Relaxed structures from a DFT study of Al(acac)I adsorbed on Al/Cu-terminated θ-CuAl2(101)

They can include metastable forms and reference structures, such as a clean host or a free molecule. Learned potentials proposed many of the starting structures, and made any amorphous part.

A slab (Al49C5Cu24H7IO2), relaxed in rev-vdW-DF2 with the first 30 atoms held:
88
Lattice="12.0884 0 0 -3.0221 11.6434 0 0 0 25" pbc="T T F"
Al 3.979 2.763 6
Al 10.023 2.763 6
Al 0.957 6.644 6
Al 7.001 6.644 6
Al -2.065 10.525 6
Al 3.979 10.525 6
Cu 0 1.254 6.348
Cu 6.044 1.254 6.348
Cu 3.022 5.135 6.348
Cu 9.066 5.135 6.348
Cu 0 9.016 6.348
Cu 6.044 9.016 6.348
Al 0.957 3.626 6.696
Al 7.001 3.626 6.696
Al 3.979 7.507 6.696
Al 10.023 7.507 6.696
Al 0.957 11.388 6.696
Al 7.001 11.388 6.696
Al 2.065 1.235 7.896
Al 8.11 1.235 7.896
Al -0.957 5.116 7.896
Al 5.088 5.116 7.896
Al 2.065 8.997 7.896
Al 8.11 8.997 7.896
Cu 3.022 3.607 8.244
Cu 9.066 3.607 8.244
Cu 0 7.488 8.244
Cu 6.044 7.488 8.244
Cu 3.022 11.369 8.244
Cu 9.066 11.369 8.244
Al 5.049 2.07 8.583
Al 11.128 2.077 8.622
Al 2.069 5.968 8.602
Al 8.094 5.967 8.57
Al -0.99 9.833 8.571
Al 5.066 9.854 8.585
Al 0.976 3.584 9.745
Al 7.01 3.555 9.713
Al 4.004 7.479 9.75
Al 10.019 7.457 9.744
Al 0.978 11.303 9.687
Al 6.999 11.316 9.77
Cu -0.03 5.932 10.116
Cu 6.018 5.95 10.141
Cu 3.012 9.8 10.149
Cu 9.041 9.806 10.14
Cu 3.026 2.04 10.223
Cu 9.039 2.026 10.151
Al 0.925 0.499 10.517
Al 4.017 4.335 10.491
Al 10.017 4.388 10.482
Al 1.003 8.235 10.477
Al 6.987 8.287 10.502
Al 6.878 0.511 10.588
Al 1.976 5.845 11.61
Al 8.101 5.942 11.597
Al -1.013 9.644 11.628
Al 11.074 2.027 11.727
Al 5.026 9.758 11.664
Cu 3.001 0.239 11.886
Cu 6.207 4.362 11.927
Cu 9.064 0.428 12.038
Al 4.864 2.018 11.989
Cu -0.042 4.328 11.988
Cu 3.083 8.129 12.018
Cu 9.063 8.202 12.038
Al 7.667 2.484 12.304
Al 1.723 2.661 12.324
Al -1.341 6.436 12.336
Al 1.686 10.208 12.345
Al 7.686 10.284 12.353
Al 4.527 6.204 12.505
O 4.259 2.625 13.721
C 2.836 2.664 14.116
Al 5.47 3.93 14.138
O 4.295 5.355 14.226
H 2.801 0.516 14.462
C 2.457 3.925 14.801
C 3.052 5.135 14.855
H 2.446 7.189 14.896
C 2.55 1.448 14.992
H 1.482 1.408 15.258
H 1.502 3.855 15.33
C 2.544 6.33 15.584
H 3.144 1.491 15.922
H 1.566 6.128 16.037
I 6.638 3.612 16.337
H 3.254 6.627 16.373

A slab (Al49C5Cu24H7IO2), relaxed in rev-vdW-DF2 with the first 30 atoms held:
88
Lattice="12.0884 0 0 -3.0221 11.6434 0 0 0 25" pbc="T T F"
Al 3.979 2.763 6
Al 10.023 2.763 6
Al 0.957 6.644 6
Al 7.001 6.644 6
Al -2.065 10.525 6
Al 3.979 10.525 6
Cu 0 1.254 6.348
Cu 6.044 1.254 6.348
Cu 3.022 5.135 6.348
Cu 9.066 5.135 6.348
Cu 0 9.016 6.348
Cu 6.044 9.016 6.348
Al 0.957 3.626 6.696
Al 7.001 3.626 6.696
Al 3.979 7.507 6.696
Al 10.023 7.507 6.696
Al 0.957 11.388 6.696
Al 7.001 11.388 6.696
Al 2.065 1.235 7.896
Al 8.11 1.235 7.896
Al -0.957 5.116 7.896
Al 5.088 5.116 7.896
Al 2.065 8.997 7.896
Al 8.11 8.997 7.896
Cu 3.022 3.607 8.244
Cu 9.066 3.607 8.244
Cu 0 7.488 8.244
Cu 6.044 7.488 8.244
Cu 3.022 11.369 8.244
Cu 9.066 11.369 8.244
Al 5.094 2.079 8.617
Al 11.087 2.065 8.591
Al 2.044 5.962 8.582
Al 8.113 5.981 8.592
Al -0.97 9.85 8.582
Al 5.091 9.852 8.585
Al 0.94 3.569 9.736
Al 7.025 3.6 9.72
Al 3.985 7.459 9.745
Al 10.056 7.459 9.759
Al 0.963 11.319 9.766
Al 7.008 11.34 9.825
Cu 3.006 2.036 10.122
Cu -0.014 5.929 10.137
Cu 6.02 5.933 10.117
Cu 3.005 9.803 10.136
Cu 9.064 9.797 10.135
Cu 9.063 2.036 10.233
Al 7.035 0.461 10.533
Al 10.056 4.322 10.501
Al 3.968 4.394 10.479
Al 7.052 8.213 10.467
Al 0.946 8.274 10.506
Al 0.9 0.523 10.569
Al 8.049 5.839 11.643
Al 2.04 5.914 11.625
Al 5.055 9.686 11.605
Al -1.009 9.779 11.644
Al 5.024 2.02 11.673
Al 11.081 1.987 11.784
Cu 3.038 0.443 12.034
Cu 6.01 4.336 11.97
Cu 0.08 4.371 12.035
Cu 9.124 8.139 12.031
Cu 3.03 8.197 12.028
Cu 9.029 0.335 12.166
Al 1.776 2.616 12.303
Al 7.671 2.59 12.283
Al 4.697 6.429 12.333
Al 7.691 10.149 12.31
Al 1.646 10.278 12.346
Al -1.389 6.306 12.352
O 10.667 2.109 13.599
C 9.458 1.336 13.946
Al -0.905 3.782 14.163
C 8.338 2.279 14.312
H 7.432 1.758 14.65
C 8.471 3.581 14.844
O 9.574 4.278 14.823
H 7.142 5.253 14.858
H 7.632 11.415 14.867
C 9.792 0.412 15.106
H 6.366 3.713 15.344
H 5.914 11.405 15.339
C 7.288 4.304 15.401
H 10.039 1.003 16.01
I 0.706 3.762 16.12
H 7.499 4.56 16.451

A slab (Al49C5Cu24H7IO2), relaxed in rev-vdW-DF2 with the first 30 atoms held:
88
Lattice="12.0884 0 0 -3.0221 11.6434 0 0 0 25" pbc="T T F"
Al 3.979 2.763 6
Al 10.023 2.763 6
Al 0.957 6.644 6
Al 7.001 6.644 6
Al -2.065 10.525 6
Al 3.979 10.525 6
Cu 0 1.254 6.348
Cu 6.044 1.254 6.348
Cu 3.022 5.135 6.348
Cu 9.066 5.135 6.348
Cu 0 9.016 6.348
Cu 6.044 9.016 6.348
Al 0.957 3.626 6.696
Al 7.001 3.626 6.696
Al 3.979 7.507 6.696
Al 10.023 7.507 6.696
Al 0.957 11.388 6.696
Al 7.001 11.388 6.696
Al 2.065 1.235 7.896
Al 8.11 1.235 7.896
Al -0.957 5.116 7.896
Al 5.088 5.116 7.896
Al 2.065 8.997 7.896
Al 8.11 8.997 7.896
Cu 3.022 3.607 8.244
Cu 9.066 3.607 8.244
Cu 0 7.488 8.244
Cu 6.044 7.488 8.244
Cu 3.022 11.369 8.244
Cu 9.066 11.369 8.244
Al 5.052 2.075 8.612
Al 11.118 2.095 8.583
Al 2.062 5.973 8.58
Al 8.089 5.958 8.577
Al -0.994 9.835 8.576
Al 5.07 9.839 8.592
Al 0.972 3.576 9.742
Al 7.018 3.568 9.748
Al 10.043 7.431 9.717
Al 0.963 11.3 9.725
Al 6.997 11.37 9.743
Al 4 7.441 9.761
Cu -0.004 5.933 10.098
Cu 6.037 5.905 10.147
Cu 2.994 9.785 10.137
Cu 2.971 2.038 10.193
Cu 9.06 2.049 10.158
Cu 9.033 9.818 10.179
Al 0.838 0.539 10.542
Al 6.961 0.493 10.477
Al 4 4.363 10.508
Al 10.052 4.353 10.507
Al 0.983 8.228 10.496
Al 7.007 8.21 10.517
Al 2.036 5.867 11.645
Al -0.98 9.732 11.58
Al 5.015 9.712 11.631
Al 5.009 1.997 11.687
Al 8.076 5.832 11.651
Al 10.989 2.055 11.863
Cu 0.068 4.348 11.936
Cu 3.067 0.368 11.965
Cu 8.96 0.372 11.983
Cu 6.076 4.284 12.044
Cu 9.113 8.122 11.953
Cu 3.04 8.165 12.038
Al -1.333 6.365 12.328
Al 4.695 6.382 12.34
Al 7.705 10.268 12.278
Al 1.55 2.399 12.406
Al 7.678 2.459 12.352
Al 1.661 10.236 12.352
O 11.171 1.839 13.755
O 8.084 10.802 14.038
Al 9.898 0.598 14.164
C 0.494 1.822 14.196
H -2.211 8.871 14.552
C 0.903 0.497 14.706
C -2.742 10.945 14.664
H 0.387 3.899 14.82
H 1.861 0.504 15.236
C 0.667 2.921 15.239
C -2.267 9.687 15.297
H 1.716 2.974 15.571
H -1.275 9.82 15.748
H 0.033 2.719 16.12
H 9.111 9.359 16.074
I 8.954 0.692 16.488

A slab (Al49C5Cu24H7IO2), relaxed in rev-vdW-DF2 with the first 30 atoms held:
88
Lattice="12.0884 0 0 -3.0221 11.6434 0 0 0 25" pbc="T T F"
Al 3.979 2.763 6
Al 10.023 2.763 6
Al 0.957 6.644 6
Al 7.001 6.644 6
Al -2.065 10.525 6
Al 3.979 10.525 6
Cu 0 1.254 6.348
Cu 6.044 1.254 6.348
Cu 3.022 5.135 6.348
Cu 9.066 5.135 6.348
Cu 0 9.016 6.348
Cu 6.044 9.016 6.348
Al 0.957 3.626 6.696
Al 7.001 3.626 6.696
Al 3.979 7.507 6.696
Al 10.023 7.507 6.696
Al 0.957 11.388 6.696
Al 7.001 11.388 6.696
Al 2.065 1.235 7.896
Al 8.11 1.235 7.896
Al -0.957 5.116 7.896
Al 5.088 5.116 7.896
Al 2.065 8.997 7.896
Al 8.11 8.997 7.896
Cu 3.022 3.607 8.244
Cu 9.066 3.607 8.244
Cu 0 7.488 8.244
Cu 6.044 7.488 8.244
Cu 3.022 11.369 8.244
Cu 9.066 11.369 8.244
Al 5.054 2.075 8.577
Al 11.137 2.107 8.584
Al 2.086 5.965 8.62
Al 8.1 5.974 8.586
Al -1.015 9.83 8.587
Al 5.082 9.851 8.566
Al 7.015 3.56 9.704
Al 0.939 11.323 9.74
Al 7.014 11.368 9.716
Al 0.987 3.557 9.773
Al 4.008 7.472 9.782
Al 10.031 7.458 9.818
Cu 3.01 2.034 10.148
Cu 9.067 2.053 10.119
Cu 0.025 5.922 10.14
Cu 2.962 9.81 10.117
Cu 6.031 5.931 10.186
Cu 9.032 9.804 10.235
Al 0.962 0.49 10.516
Al 6.977 0.553 10.465
Al 10.108 4.335 10.489
Al 3.963 4.364 10.524
Al 1.009 8.242 10.523
Al 7.049 8.225 10.454
Al 5.003 9.86 11.442
Al 8.112 5.784 11.597
Al -0.966 9.741 11.612
Al 5.025 1.97 11.677
Al 11.085 1.973 11.691
Al 2.062 5.918 11.706
Cu 6.067 4.238 11.949
Cu 3.043 0.407 12.039
Cu 9.077 0.459 11.98
Cu 0.071 4.293 12.046
Cu 3.162 8.261 12.099
Cu 9.091 8.15 12.175
Al 7.732 2.522 12.321
Al -1.278 6.374 12.315
Al 4.74 6.378 12.348
Al 7.543 10.219 12.342
Al 1.667 2.481 12.36
Al 1.684 10.291 12.355
O 5.563 7.043 13.923
Al 5.275 8.873 13.894
O 7.081 9.335 13.912
C 8.246 8.427 14.075
C 6.665 6.483 14.603
C 7.858 7.115 14.615
H -2.545 10.112 14.582
H 5.874 4.485 14.661
C 9.235 9.138 14.993
H -1.945 8.53 15.118
H 8.658 6.596 15.152
C 6.326 5.233 15.337
H 7.22 4.79 15.795
H 8.781 9.31 15.986
I 4.199 9.738 16.003
H 5.587 5.448 16.127

A slab (Al49C5Cu24H7IO2), relaxed in rev-vdW-DF2 with the first 30 atoms held:
88
Lattice="12.0884 0 0 -3.0221 11.6434 0 0 0 25" pbc="T T F"
Al 3.979 2.763 6
Al 10.023 2.763 6
Al 0.957 6.644 6
Al 7.001 6.644 6
Al -2.065 10.525 6
Al 3.979 10.525 6
Cu 0 1.254 6.348
Cu 6.044 1.254 6.348
Cu 3.022 5.135 6.348
Cu 9.066 5.135 6.348
Cu 0 9.016 6.348
Cu 6.044 9.016 6.348
Al 0.957 3.626 6.696
Al 7.001 3.626 6.696
Al 3.979 7.507 6.696
Al 10.023 7.507 6.696
Al 0.957 11.388 6.696
Al 7.001 11.388 6.696
Al 2.065 1.235 7.896
Al 8.11 1.235 7.896
Al -0.957 5.116 7.896
Al 5.088 5.116 7.896
Al 2.065 8.997 7.896
Al 8.11 8.997 7.896
Cu 3.022 3.607 8.244
Cu 9.066 3.607 8.244
Cu 0 7.488 8.244
Cu 6.044 7.488 8.244
Cu 3.022 11.369 8.244
Cu 9.066 11.369 8.244
Al 5.065 2.076 8.633
Al 11.096 2.068 8.603
Al 2.05 5.975 8.565
Al 8.104 5.963 8.597
Al -0.983 9.843 8.58
Al 5.047 9.83 8.573
Al 0.944 3.602 9.698
Al 7.016 3.587 9.745
Al 3.984 7.453 9.747
Al 10.043 7.466 9.742
Al 0.957 11.315 9.742
Al 7.019 11.296 9.682
Cu -0.023 5.943 10.106
Cu 6.033 5.93 10.124
Cu 2.987 9.795 10.141
Cu 9.059 2.038 10.217
Cu 2.963 2.052 10.192
Cu 9.053 9.794 10.154
Al 6.955 0.495 10.508
Al 3.986 4.398 10.482
Al 10.03 4.355 10.483
Al 7.055 8.211 10.489
Al 0.936 8.267 10.505
Al 0.827 0.508 10.596
Al 2.041 5.908 11.597
Al 5.02 9.62 11.621
Al 5.042 2.035 11.701
Al 8.045 5.83 11.718
Al -1.015 9.753 11.65
Cu 9.02 0.221 11.872
Cu 0.077 4.386 11.947
Cu 3.031 0.409 11.988
Al 10.887 2.003 11.962
Cu 6.011 4.334 11.998
Cu 9.104 8.14 12.043
Cu 3.005 8.18 12.037
Al 1.578 2.52 12.306
Al 7.767 2.66 12.324
Al -1.349 6.357 12.309
Al 4.702 6.433 12.341
Al 7.705 10.204 12.345
Al 1.638 10.265 12.349
O 10.297 2.533 13.71
C 8.867 2.572 14.112
Al -0.602 3.853 14.136
H 8.791 0.406 14.393
C 8.51 3.826 14.832
C 8.569 1.332 14.949
H 7.433 3.968 14.96
H 7.504 1.312 15.229
I 1.529 2.545 15.157
O 10.661 4.737 15.396
C 9.305 4.772 15.402
H 9.084 6.893 15.587
H 9.17 1.344 15.875
H 7.656 5.963 16.131
C 8.753 5.975 16.102
H 9.145 6.024 17.129
